Crystal; Space group; System; experimental value; Functional; Result
Pb3Bi2S6; C2/m; -; density 7.08 g/cm³ (xilingolite, directly measured); r2SCAN+rVV10; "theoretical density 7.09 g/cm3; energy above the convex hull of competing phases 4 meV atom⁻¹; cohesive energy per atom 3.54 eV per atom"
magnesium cadmium tin telluride Mg11Cd4SnTe16; No. 121; temperature: 300; -; PET-OMAD, anharmonic (SCPH), on a structure that the potential relaxed and DFT didn't; "lowest static mode wavenumber in the superlattice at 300 K from SCPH using a machine-learned force field 18 cm⁻¹; lowest cell-doubling ω_static (SCPH, 300 K, MLIP) 18 cm⁻¹; lowest static optical phonon frequency at Γ, if that mode is polar (SCPH, ML potential, 300 K) 27 cm⁻¹; anharmonicity measure σ including zero-point motion at 300 K from SCPH with a machine-learned potential 0.28; vibrational free energy F_vib at T = 300 K (SCPH, ML potential) -50.5 meV atom⁻¹; SCPH stabilisation temperature with a machine-learned force field 0.0 K"
titanium oxide Ti4O5; No. 87; -; -; r²SCAN; cell volume per atom 10 A^3/atom
Y2Ni5B4; C2/m; -; -; r²SCAN; B0 168 GPa
Ce3Au2Sb3; P63/mmc; (10-12) surface; -; r²SCAN; electron work function 3.8 eV
strontium zinc oxide SrZn2O3; No. 71; -; -; HSE06; calculated smallest direct band-gap energy Eg,dir 3.65 eV
zirconium nickel nitride Zr6Ni2N; No. 12; -; -; PBEsol; ΔHf -0.7 eV per atom
potassium copper sulfide KCu3S2; No. 12; -; density 4.46 g/cm³ (CsAg3S2 type, X-ray density, X-ray diffraction); r2SCAN+rVV10; "theoretical density 4.68 g/cm3; energy above the convex hull of competing phases 12 meV atom⁻¹; cohesive energy per atom 3.82 eV per atom"
intermetallic YCu2Ga3(100) slab; No. 12; -; -; r2SCAN+rVV10; surface energy per unit area 1.5 J m⁻²
Mn5Si3-type Zr5Si3; P63/mcm; (11-22) surface; -; r²SCAN; electron work function 3.6 eV
thallium indium sulfide TlIn3S5; No. 12; -; -; r²SCAN; ΔHf -0.7 eV per atom
As2 Mn1 O6; No. 162; -; -; r2SCAN+rVV10; cell volume per atom 10 A^3/atom